{"formula": "BaBi2O6", "sg": "P-31m", "case": "gap: HSE06, wavelength: 589, thickness: 500", "xc": "r²SCAN with independent particles and HSE06's gap, at 589 nm", "index of refraction at λ = 589 nm (if hν is below the direct bandgap)": 2.04, "Δn at 589 nm (for hν < direct Eg)": 0.073}
{"formula": "Mg4Te3Se", "sg": "Pmn21", "case": "gap: G0W0, wavelength: 589, thickness: 30", "xc": "r²SCAN with independent particles and G0W0's gap, at 589 nm", "index of refraction at λ = 589 nm (if hν is below the direct bandgap)": 2.21, "Δn at 589 nm (for hν < direct Eg)": 0.020}
{"formula": "6H-Ba4Ta2O9", "sg": "P63/m", "case": "gap: own, wavelength: 589, thickness: 500", "xc": "r²SCAN with independent particles and r²SCANh's gap, at 589 nm", "index of refraction at λ = 589 nm (if hν is below the direct bandgap)": 1.95, "Δn at 589 nm (for hν < direct Eg)": 0.069}
{"formula": "Bi2MoO6", "sg": "Pca21", "case": "gap: HSE06, wavelength: 589, thickness: 500", "xc": "r²SCAN with independent particles and HSE06's gap, at 589 nm", "index of refraction at λ = 589 nm (if hν is below the direct bandgap)": 2.472, "Δn at 589 nm (for hν < direct Eg)": 0.111}
{"formula": "wolframite-type zinc tungsten oxide", "case": "gap: HSE06, wavelength: 589, thickness: 500", "xc": "r²SCAN with independent particles and HSE06's gap, at 589 nm", "index of refraction at λ = 589 nm (if hν is below the direct bandgap)": 2.27, "Δn at 589 nm (for hν < direct Eg)": 0.152}
{"formula": "Ba2MgH6", "sg": "P-3m1", "case": "gap: G0W0, wavelength: 589, thickness: 500", "xc": "r²SCAN with independent particles and G0W0's gap, at 589 nm", "index of refraction at λ = 589 nm (if hν is below the direct bandgap)": 2.00, "Δn at 589 nm (for hν < direct Eg)": 0.023}
{"formula": "hexagonal YGaO3", "sg": "P63cm", "case": "gap: HSE06, wavelength: 589, thickness: 500", "xc": "r²SCAN with independent particles and HSE06's gap, at 589 nm", "index of refraction at λ = 589 nm (if hν is below the direct bandgap)": 1.94, "Δn at 589 nm (for hν < direct Eg)": 0.007}
{"formula": "lithium ditungstate", "sg": "P-1", "case": "gap: HSE06, wavelength: 589, thickness: 500", "xc": "r²SCAN with independent particles and HSE06's gap, at 589 nm", "index of refraction at λ = 589 nm (if hν is below the direct bandgap)": 2.027, "Δn at 589 nm (for hν < direct Eg)": 0.115}
{"formula": "Ba3SiO5", "sg": "I4/mcm", "case": "gap: HSE06, wavelength: 589, thickness: 500", "xc": "r²SCAN with independent particles and HSE06's gap, at 589 nm", "index of refraction at λ = 589 nm (if hν is below the direct bandgap)": 1.87, "Δn at 589 nm (for hν < direct Eg)": 0.009}
{"formula": "cheremnykhite (Pb3Zn3V2TeO14)", "case": "gap: HSE06, wavelength: 589, thickness: 500", "xc": "r²SCAN with independent particles and HSE06's gap, at 589 nm", "index of refraction at λ = 589 nm (if hν is below the direct bandgap)": 2.075, "Δn at 589 nm (for hν < direct Eg)": 0.008}
{"formula": "Pb2Pa2O7", "sg": "Cmmm", "case": "gap: HSE06, wavelength: 589, thickness: 500", "xc": "r²SCAN with independent particles and HSE06's gap, at 589 nm", "index of refraction at λ = 589 nm (if hν is below the direct bandgap)": 2.35, "Δn at 589 nm (for hν < direct Eg)": 0.153}
{"formula": "BaSrFe4O8", "sg": "P-31m", "case": "gap: HSE06, wavelength: 589, thickness: 200", "xc": "r²SCAN+U with independent particles and HSE06's gap, at 589 nm", "index of refraction at λ = 589 nm (if hν is below the direct bandgap)": 2.01, "Δn at 589 nm (for hν < direct Eg)": 0.031}
{"formula": "BiAl(BO3)2", "sg": "C2", "case": "gap: HSE06, wavelength: 589, thickness: 500", "xc": "r²SCAN with independent particles and HSE06's gap, at 589 nm", "index of refraction at λ = 589 nm (if hν is below the direct bandgap)": 1.706, "Δn at 589 nm (for hν < direct Eg)": 0.103}
{"formula": "ZrSnO4", "sg": "Cmmm", "case": "gap: own, wavelength: 589, thickness: 500", "xc": "r²SCAN with independent particles and PBE0's gap, at 589 nm", "index of refraction at λ = 589 nm (if hν is below the direct bandgap)": 1.97, "Δn at 589 nm (for hν < direct Eg)": 0.114}
{"formula": "Cd4BeS5", "sg": "I-4", "case": "gap: HSE06, wavelength: 589, thickness: 30", "xc": "r²SCAN with independent particles and HSE06's gap, at 589 nm", "index of refraction at λ = 589 nm (if hν is below the direct bandgap)": 2.43, "Δn at 589 nm (for hν < direct Eg)": 0.009}
{"formula": "orthorhombic calcium titanium oxide", "case": "gap: HSE06, wavelength: 589, thickness: 500", "xc": "r²SCAN with independent particles and HSE06's gap, at 589 nm", "index of refraction at λ = 589 nm (if hν is below the direct bandgap)": 2.314, "Δn at 589 nm (for hν < direct Eg)": 0.006}